{"formula": "Ru2Si", "sg": "Pnma, no. 62", "case": "freestanding NW (wire axis ∥ [010], D = 0.79 nm), 15-atom Ru10Si5 repeat unit, axial transport at 300 K", "xc": "r2SCAN", "remark": "not checked against measurements; magnetic here, unlike the bulk, perhaps spuriously; functionals differ widely on its moments", "G_ball [G₀]": 2.75, "area-normalized ballistic conductance [×10¹⁵ S/m²]": 0.437, "ballistic conductance per unit area relative to bulk": 0.580, "ratio of electrical conductivity to that of the bulk for a common constant relaxation time": 0.426, "percentage of ballistic conductance carried by majority-spin electrons [%]": 50}
{"formula": "Mo3Al", "sg": "Pm-3n, no. 223", "case": "freestanding NW (wire axis ∥ [111], D = 0.74 nm), 24-atom Al6Mo18 repeat unit, axial transport at 300 K", "xc": "PBEsol + non-self-consistent spin-orbit coupling on rescaled r2SCAN geometries", "remark": "not checked against measurements; functionals differ widely on its moments", "ballistic conductance at E − E_F = -0.2 eV [G₀]": 3.53, "ballistic conductance at E − E_F = -0.1 eV [G₀]": 3.79, "ballistic conductance at E − E_F = +0.1 eV [G₀]": 4.59, "ballistic conductance at E − E_F = +0.2 eV [G₀]": 3.26}
{"formula": "TaSi2", "sg": "P6222", "case": "free-standing 0.45 nm diameter [10-10] nanowire, 9 atoms per repeat, as Ta3Si6, 300 K, current along the wire", "xc": "PBEsol on rescaled r2SCAN geometries", "remark": "not checked against measurements; partly reconstructed from the ideal cut", "ballistic conductance at E − E_F = -0.2 eV [G₀]": 2.00, "ballistic conductance at E − E_F = -0.1 eV [G₀]": 2.00, "ballistic conductance at E − E_F = +0.1 eV [G₀]": 2.07, "ballistic conductance at E − E_F = +0.2 eV [G₀]": 1.35}
{"formula": "Pt2Al3", "sg": "P-3m1, no. 164", "case": "freestanding NW (wire axis ∥ [2-1-10], D = 0.98 nm), 20-atom Al12Pt8 repeat unit, axial transport at 300 K", "xc": "PBEsol + non-self-consistent spin-orbit coupling on rescaled r2SCAN geometries", "remark": "not checked against measurements; partly reconstructed from the ideal cut", "ballistic conductance at E − E_F = -0.2 eV [G₀]": 5.36, "ballistic conductance at E − E_F = -0.1 eV [G₀]": 6.31, "ballistic conductance at E − E_F = +0.1 eV [G₀]": 5.21, "ballistic conductance at E − E_F = +0.2 eV [G₀]": 5.50}
{"formula": "Pd2Si", "sg": "P-62m, no. 189", "case": "freestanding NW (wire axis ∥ [2-1-10], D = 0.47 nm), 8-atom Pd5Si3 repeat unit, axial transport at 300 K", "xc": "PBEsol on rescaled r2SCAN geometries", "remark": "not checked against measurements; partly reconstructed from the ideal cut; functionals differ widely on its moments; another spin state competes", "G_ball [G₀]": 2.02, "area-normalized ballistic conductance [×10¹⁵ S/m²]": 0.909, "ballistic conductance per unit area relative to bulk": 2.58, "ratio of electrical conductivity to that of the bulk for a common constant relaxation time": 2.00}
{"formula": "Os2Al3", "sg": "I4/mmm, no. 139", "case": "freestanding NW (wire axis ∥ [100], D = 0.47 nm), 4-atom Al2Os2 repeat unit, axial transport at 300 K", "xc": "PBEsol on rescaled r2SCAN geometries", "remark": "not checked against measurements; the relaxation wasn't fully converged", "G_ball [G₀]": 3.03, "area-normalized ballistic conductance [×10¹⁵ S/m²]": 1.33, "ballistic conductance per unit area relative to bulk": 2.39, "ratio of electrical conductivity to that of the bulk for a common constant relaxation time": 2.73, "percentage of ballistic conductance carried by majority-spin electrons [%]": 34}
{"formula": "NbAs", "sg": "I41md, no. 109", "case": "freestanding NW (wire axis ∥ [100], D = 1.65 nm), 42-atom Nb21As21 repeat unit, axial transport at 300 K", "xc": "r2SCAN", "remark": "not checked against measurements; partly reconstructed from the ideal cut; magnetic here, unlike the bulk, perhaps spuriously; its moments gain little, and may vanish with more k-points", "ballistic conductance at E − E_F = -0.2 eV [G₀]": 6.07, "ballistic conductance at E − E_F = -0.1 eV [G₀]": 6.11, "ballistic conductance at E − E_F = +0.1 eV [G₀]": 5.48, "ballistic conductance at E − E_F = +0.2 eV [G₀]": 5.13}
{"formula": "NiSi", "sg": "Pnma, no. 62", "case": "freestanding NW (wire axis ∥ [001], D = 1.51 nm), 84-atom Ni42Si42 repeat unit, axial transport at 300 K", "xc": "PBEsol on rescaled r2SCAN geometries", "remark": "not checked against measurements; partly reconstructed from the ideal cut", "ballistic conductance at E − E_F = -0.2 eV [G₀]": 4.95, "ballistic conductance at E − E_F = -0.1 eV [G₀]": 4.96, "ballistic conductance at E − E_F = +0.1 eV [G₀]": 4.87, "ballistic conductance at E − E_F = +0.2 eV [G₀]": 5.44}
{"formula": "PtSi", "sg": "Pnma, no. 62", "case": "freestanding NW (wire axis ∥ [100], D = 0.98 nm), 28-atom Pt14Si14 repeat unit, axial transport at 300 K", "xc": "PBEsol + non-self-consistent spin-orbit coupling on rescaled r2SCAN geometries", "remark": "not checked against measurements; partly reconstructed from the ideal cut", "ballistic conductance at E − E_F = -0.2 eV [G₀]": 3.72, "ballistic conductance at E − E_F = -0.1 eV [G₀]": 3.10, "ballistic conductance at E − E_F = +0.1 eV [G₀]": 3.04, "ballistic conductance at E − E_F = +0.2 eV [G₀]": 3.39}
{"formula": "PdSi", "sg": "Pnma, no. 62", "case": "freestanding NW (wire axis ∥ [001], D = 0.61 nm), 12-atom Pd6Si6 repeat unit, axial transport at 300 K", "xc": "PBEsol + non-self-consistent spin-orbit coupling on rescaled r2SCAN geometries", "remark": "not checked against measurements", "G_ball [G₀]": 1.06, "area-normalized ballistic conductance [×10¹⁵ S/m²]": 0.287, "ballistic conductance per unit area relative to bulk": 0.621, "ratio of electrical conductivity to that of the bulk for a common constant relaxation time": 0.167}
{"formula": "TiSi2", "sg": "Cmcm, no. 63", "case": "freestanding NW (wire axis ∥ [100], D = 1.47 nm), 42-atom Ti14Si28 repeat unit, axial transport at 300 K", "xc": "RPBE on rescaled r2SCAN geometries", "remark": "not checked against measurements; functionals differ widely on its moments; its moments gain little, and may vanish with more k-points", "ballistic conductance at E − E_F = -0.2 eV [G₀]": 7.40, "ballistic conductance at E − E_F = -0.1 eV [G₀]": 6.98, "ballistic conductance at E − E_F = +0.1 eV [G₀]": 5.81, "ballistic conductance at E − E_F = +0.2 eV [G₀]": 5.86}
{"formula": "Pt2Si", "sg": "I4/mmm", "case": "free-standing 0.65 nm diameter [110] nanowire, 12 atoms per repeat, as Pt8Si4, 300 K, current along the wire", "xc": "PBEsol on rescaled r2SCAN geometries", "remark": "not checked against measurements; partly reconstructed from the ideal cut", "ballistic conductance at E − E_F = -0.2 eV [G₀]": 2.15, "ballistic conductance at E − E_F = -0.1 eV [G₀]": 2.59, "ballistic conductance at E − E_F = +0.1 eV [G₀]": 2.30, "ballistic conductance at E − E_F = +0.2 eV [G₀]": 2.96}
{"formula": "HfN", "sg": "Fm-3m", "case": "free-standing 0.6 nm diameter [110] nanowire, 8 atoms per repeat, as Hf4N4, 300 K, current along the wire", "xc": "r2SCAN", "remark": "not checked against measurements; magnetic here, unlike the bulk, perhaps spuriously; another spin state competes", "G_ball [G₀]": 1.04, "area-normalized ballistic conductance [×10¹⁵ S/m²]": 0.280, "ballistic conductance per unit area relative to bulk": 0.243, "ratio of electrical conductivity to that of the bulk for a common constant relaxation time": 0.123, "percentage of ballistic conductance carried by majority-spin electrons [%]": 52}
{"formula": "PtAl2", "sg": "Fm-3m, no. 225", "case": "freestanding NW (wire axis ∥ [110], D = 1.14 nm), 25-atom Al16Pt9 repeat unit, axial transport at 300 K", "xc": "PBEsol on rescaled r2SCAN geometries", "remark": "not checked against measurements", "G_ball [G₀]": 8.44, "area-normalized ballistic conductance [×10¹⁵ S/m²]": 0.639, "ballistic conductance per unit area relative to bulk": 0.718, "ratio of electrical conductivity to that of the bulk for a common constant relaxation time": 0.430}
{"formula": "Al3Zr", "sg": "I4/mmm, no. 139", "case": "freestanding NW (wire axis ∥ [100], D = 0.81 nm), D0₂₃ structure, 12 atoms per repeat unit, composition Al9Zr3, 300 K, current along the wire axis", "xc": "RPBE on rescaled r2SCAN geometries", "remark": "not checked against measurements; functionals differ widely on its moments; its moments gain little, and may vanish with more k-points", "ballistic conductance at E − E_F = -0.2 eV [G₀]": 5.77, "ballistic conductance at E − E_F = -0.1 eV [G₀]": 4.95, "ballistic conductance at E − E_F = +0.1 eV [G₀]": 3.80, "ballistic conductance at E − E_F = +0.2 eV [G₀]": 1.62}
{"formula": "Ta2N", "sg": "P-3m1, no. 164", "case": "freestanding NW (wire axis ∥ [2-1-10], D = 1.08 nm), 21-atom Ta14N7 repeat unit, axial transport at 300 K", "xc": "r2SCAN", "remark": "not checked against measurements; magnetic here, unlike the bulk, perhaps spuriously", "G_ball [G₀]": 3.89, "area-normalized ballistic conductance [×10¹⁵ S/m²]": 0.330, "ballistic conductance per unit area relative to bulk": 0.469, "ratio of electrical conductivity to that of the bulk for a common constant relaxation time": 0.284, "percentage of ballistic conductance carried by majority-spin electrons [%]": 43}